When the clean Rh(100) surface after uptake of 3.5 O atoms/nm² (1.15 nm² slab cell) is calculated with r2SCAN+rVV10 (remark: from a provisional projection; its electronic state is in doubt), the mean ICOHP of the intact back bonds to Rh before the modification (surface Rh bonded to 1 O of the added atoms) is -1.33 eV and the mean ICOHP of the intact back bonds to Rh after the modification (surface Rh bonded to 1 O of the added atoms) is -1.20 eV.